Simulation summary

- ordered PbS0.5Se0.5 (Pmm2): PBE length of lattice vector a 4.321 Å, cell length b 6.115 Å, lattice parameter c 4.360 Å, density 7.574 g cm⁻³, mean nearest-neighbour (NN) spacing 2.968 Å